First-principles data

| formula | symmetry | method | result |
|---|---|---|---|
| Sr2TeBr2 | R-3m, rhombohedral | rev-vdW-DF2 | C13 10.38 GPa; C33 18.84 GPa; C44 8.10 GPa; Poisson's ratio (Voigt–Reuss–Hill average) 0.264 |
| SnZn2SiO6 | R3, rhombohedral | DFT (PBEsol) | C13 134.3 GPa; C33 304.2 GPa; C44 94.95 GPa; Poisson's ratio (Voigt–Reuss–Hill average) 0.297; polycrystalline longitudinal elastic wave velocity vl 7.476 km s⁻¹; speed of sound (shear waves, polycrystal) 4.019 km s⁻¹ |
| RhZr2Hf | P4/mmm, tetragonal | DFT (PBEsol) | C13 103.5 GPa; C33 168.3 GPa; C44 63.20 GPa; Poisson's ratio (Voigt–Reuss–Hill average) 0.333; polycrystalline longitudinal elastic wave velocity vl 4.465 km s⁻¹; speed of sound (shear waves, polycrystal) 2.232 km s⁻¹ |
| CsZnTlCl4 | I4mm | DFT-LDA | C13 15.75 GPa; C33 50.67 GPa; C44 0.80 GPa; Poisson's ratio (Voigt–Reuss–Hill average) 0.390 |
| MoVS2Se2 | P3m1 | rVV10 | C13 13.86 GPa; C33 54.01 GPa; C44 11.21 GPa; largest local spin magnetic moment μ_spin 0.798 Bohr magnetons; Poisson's ratio (Voigt–Reuss–Hill average) 0.262 |
| SnTiMg2 | P4/mmm, tetragonal | HSE06 hybrid DFT | C13 35.65 GPa; C33 139.4 GPa; C44 56.38 GPa; Poisson's ratio (Voigt–Reuss–Hill average) 0.215; polycrystalline longitudinal elastic wave velocity vl 5.614 km s⁻¹; speed of sound (shear waves, polycrystal) 3.382 km s⁻¹ |
| AlNaSe2 | R-3m, rhombohedral | PBEsol+D3 | C13 24.87 GPa; C33 89.98 GPa; C44 32.51 GPa; Poisson's ratio (Voigt–Reuss–Hill average) 0.218; polycrystalline longitudinal elastic wave velocity vl 4.953 km s⁻¹; speed of sound (shear waves, polycrystal) 2.973 km s⁻¹ |
| ZnPtBa | P-6m2, hexagonal | DFT (PBEsol) | C13 37.75 GPa; C33 68.67 GPa; C44 23.69 GPa; isotropically averaged Drude plasma energy 3.740 eV; bare in-plane plasma frequency ωp,ab 4.086 eV; Drude plasma frequency for light polarized along c 2.931 eV |
| TiZrSb2 | R-3m, rhombohedral | DFT (PBEsol) | C13 85.75 GPa; C33 125.3 GPa; C44 79.65 GPa; isotropically averaged Drude plasma energy 3.948 eV; bare in-plane plasma frequency ωp,ab 3.853 eV; Drude plasma frequency for light polarized along c 4.130 eV |
| CuCdSr2 | R3m, rhombohedral | DFT (PBEsol) | C13 12.10 GPa; C33 23.34 GPa; C44 7.34 GPa; isotropically averaged Drude plasma energy 4.169 eV; bare in-plane plasma frequency ωp,ab 4.304 eV; Drude plasma frequency for light polarized along c 3.885 eV |
| SnAlAuS4 | I-4, tetragonal | DFT (PBEsol) | C13 32.60 GPa; C33 56.87 GPa; C44 16.96 GPa; Poisson's ratio (Voigt–Reuss–Hill average) 0.323; polycrystalline longitudinal elastic wave velocity vl 3.409 km s⁻¹; speed of sound (shear waves, polycrystal) 1.744 km s⁻¹ |
| BaLa2HfO6 | R3 | DFT (PBEsol) | C13 67.93 GPa; C33 108.2 GPa; C44 34.86 GPa; Poisson's ratio (Voigt–Reuss–Hill average) 0.340; polycrystalline longitudinal elastic wave velocity vl 4.759 km s⁻¹; speed of sound (shear waves, polycrystal) 2.346 km s⁻¹ |
| Bi2S2Se | R-3m, rhombohedral | rVV10 | C13 23.86 GPa; C33 42.78 GPa; C44 22.81 GPa; Poisson's ratio (Voigt–Reuss–Hill average) 0.260 |
| Cd2AsBr | I-42d | HISS | C13 30.01 GPa; C33 53.26 GPa; C44 14.83 GPa; Poisson's ratio (Voigt–Reuss–Hill average) 0.360 |
| SrBaTe2O6 | R-3, rhombohedral | DFT (PBEsol) | C13 31.07 GPa; C33 55.15 GPa; C44 18.32 GPa; Poisson's ratio (Voigt–Reuss–Hill average) 0.303; polycrystalline longitudinal elastic wave velocity vl 3.998 km s⁻¹; speed of sound (shear waves, polycrystal) 2.126 km s⁻¹ |
| Li2SrO2 | I41/amd, tetragonal | LDA+U | C13 57.70 GPa; C33 194.9 GPa; C44 41.24 GPa; Poisson's ratio (Voigt–Reuss–Hill average) 0.271; polycrystalline longitudinal elastic wave velocity vl 6.291 km s⁻¹; speed of sound (shear waves, polycrystal) 3.528 km s⁻¹ |
| CoYH6 | R-3m, rhombohedral | DFT (PBEsol) | C13 45.38 GPa; C33 142.9 GPa; C44 48.36 GPa; Poisson's ratio (Voigt–Reuss–Hill average) 0.231; polycrystalline longitudinal elastic wave velocity vl 6.037 km s⁻¹; speed of sound (shear waves, polycrystal) 3.573 km s⁻¹ |
| YFrSe2 | R-3m, rhombohedral | HISS | C13 22.57 GPa; C33 79.40 GPa; C44 23.33 GPa; Poisson's ratio (Voigt–Reuss–Hill average) 0.249; polycrystalline longitudinal elastic wave velocity vl 3.464 km s⁻¹; speed of sound (shear waves, polycrystal) 2.004 km s⁻¹ |
| NiTa | P4/mmm, tetragonal | DFT (PBEsol) | C13 181.2 GPa; C33 316.0 GPa; C44 113.0 GPa; Poisson's ratio (Voigt–Reuss–Hill average) 0.381; polycrystalline longitudinal elastic wave velocity vl 4.590 km s⁻¹; speed of sound (shear waves, polycrystal) 2.017 km s⁻¹ |
| Nb2LiNaS4 | P-3m1, trigonal | DFT (PBEsol) | C13 40.83 GPa; C33 141.8 GPa; C44 48.51 GPa; Poisson's ratio (Voigt–Reuss–Hill average) 0.228; polycrystalline longitudinal elastic wave velocity vl 6.132 km s⁻¹; speed of sound (shear waves, polycrystal) 3.641 km s⁻¹ |
| TaSc2LiO6 | R3, rhombohedral | WC | C13 57.51 GPa; C33 178.0 GPa; C44 57.37 GPa; Poisson's ratio (Voigt–Reuss–Hill average) 0.276; polycrystalline longitudinal elastic wave velocity vl 6.133 km s⁻¹; speed of sound (shear waves, polycrystal) 3.411 km s⁻¹ |
| MgSr4Te5 | I4/mmm, tetragonal | DFT (PBEsol) | C13 12.98 GPa; C33 86.59 GPa; C44 15.42 GPa; Poisson's ratio (Voigt–Reuss–Hill average) 0.250; polycrystalline longitudinal elastic wave velocity vl 3.679 km s⁻¹; speed of sound (shear waves, polycrystal) 2.124 km s⁻¹ |
| InGeO3 | P-31m, trigonal | rVV10 | C13 59.93 GPa; C33 125.4 GPa; C44 24.82 GPa; Poisson's ratio (Voigt–Reuss–Hill average) 0.325; polycrystalline longitudinal elastic wave velocity vl 5.380 km s⁻¹; speed of sound (shear waves, polycrystal) 2.738 km s⁻¹ |
| Ba2Al | I4/mmm | HSE06 hybrid DFT | C13 7.89 GPa; C33 15.86 GPa; C44 8.92 GPa; Poisson's ratio (Voigt–Reuss–Hill average) 0.206; polycrystalline longitudinal elastic wave velocity vl 2.755 km s⁻¹; speed of sound (shear waves, polycrystal) 1.677 km s⁻¹ |